Simulation summary

kesterite Ag2ZnSnTe4 by r2SCAN's bands fitted to HSE06's (with spin-orbit coupling) → E_CBM − E_VBM of the bands used (HSE06+SOC) 0.69 eV
Ba2ThSe4 (#55) by r2SCAN+rVV10 → computed electronic band gap 2.42 eV
Ca2Pd2In (#15) by r2SCAN, quasi-harmonic to first order → α_V/3 at 300 K (r2SCAN) 14.7 10⁻⁶/K, linear thermal expansivity α averaged from 300 K to 1000 K using the r2SCAN meta-GGA 15.2 10⁻⁶/K, Grüneisen γ (300 K, r²SCAN) 1.55, thermal pressure coefficient αK_T at 300 K calculated with r²SCAN 2.72 MPa/K
SbSiTe3 (R-3), temperature: 600, bands: hse06, doping: 19 by r2SCAN's bands fitted to HSE06's (with spin-orbit coupling) → E_g used (HSE06+SOC, < 0 for band overlap) 0.66 eV